Q: What does r²SCAN+rVV10 give for monoclinic C₄H₆O₄Zn (P2₁/c, No. 14)?
A: The bulk over shear modulus is 1.89, the longitudinal sound speed is 3.05 km/s, the transverse sound speed is 1.70 km/s, the mean sound speed is 1.89 km/s, the Debye temperature is 262 K and the minimum lattice thermal conductivity is 0.78 W/(m K).

Task: estimate the r²SCAN+rVV10 result for monoclinic Sr₂SnGeN (P2₁/m, No. 11) (remark: metallic, and in good metals electrons carry most of the heat).
Answer: bulk over shear modulus 1.58, longitudinal sound speed 4.26 km/s, transverse sound speed 2.50 km/s, mean sound speed 2.77 km/s, Debye temperature 282 K and minimum lattice thermal conductivity 0.60 W/(m K)

Q: What does r2SCAN meta-GGA give for triclinic strontium hafnium tin oxide Sr₄Hf₃SnO₁₂ (P-1, No. 2)?
A: The bulk over shear modulus is 1.77, the longitudinal sound speed is 6.31 km/s, the transverse sound speed is 3.58 km/s, the mean sound speed is 3.98 km/s, the Debye temperature is 497 K and the minimum lattice thermal conductivity is 1.3 W/(m K).

Q: What does r2SCAN meta-GGA give for orthorhombic Ba-La-Ag-Al compound BaLaAg₅Al₅ (Pmmm, No. 47) (remark: metallic, and in good metals electrons carry most of the heat)?
A: The bulk over shear modulus is 1.83, the longitudinal sound speed is 4.64 km/s, the transverse sound speed is 2.61 km/s, the mean sound speed is 2.90 km/s, the Debye temperature is 314 K and the minimum lattice thermal conductivity is 0.72 W/(m K).

Q: What does r2SCAN meta-GGA give for trigonal Ba-Ni-Zn compound Ba₆NiZn (P-31c, No. 163) (remark: metallic, and in good metals electrons carry most of the heat)?
A: The bulk over shear modulus is 1.78, the longitudinal sound speed is 2.27 km/s, the transverse sound speed is 1.28 km/s, the mean sound speed is 1.43 km/s, the Debye temperature is 114 K and the minimum lattice thermal conductivity is 0.19 W/(m K).

Task: estimate the r2SCAN meta-GGA result for Mg3Rh7P4 (C2/m) (remark: metallic, and in good metals electrons carry most of the heat).
Answer: bulk over shear modulus 3.06, longitudinal sound speed 5.78 km/s, transverse sound speed 2.76 km/s, mean sound speed 3.10 km/s, Debye temperature 379 K and minimum lattice thermal conductivity 1.1 W/(m K)

Q: What does r2SCAN meta-GGA give for monoclinic Ca-Mg-Ga compound CaMg₂Ga₄ (C2/c, No. 15) (remark: metallic, and in good metals electrons carry most of the heat)?
A: The bulk over shear modulus is 1.77, the longitudinal sound speed is 4.71 km/s, the transverse sound speed is 2.67 km/s, the mean sound speed is 2.97 km/s, the Debye temperature is 322 K and the minimum lattice thermal conductivity is 0.74 W/(m K).

Q: What does r2SCAN meta-GGA give for orthorhombic Tb-Ni-Ga compound TbNiGa₄ (Cmcm, No. 63) (remark: metallic, and in good metals electrons carry most of the heat)?
A: The bulk over shear modulus is 1.85, the longitudinal sound speed is 4.56 km/s, the transverse sound speed is 2.56 km/s, the mean sound speed is 2.85 km/s, the Debye temperature is 331 K and the minimum lattice thermal conductivity is 0.82 W/(m K).